Calculated properties

With r²SCAN+rVV10, we obtain for Rb3(SeH)Se (space group P21/c) an incompressibility of 12 GPa. With r2SCAN meta-GGA, we obtain for ordered Mg0.5Zn0.5 (space group Pmma) an incompressibility of 58 GPa. With r²SCAN+U, we obtain for ZrV3O9 (space group Cc) an incompressibility of 52 GPa. With r²SCAN+rVV10, we obtain for CuGePS (space group R3m) an incompressibility of 90 GPa.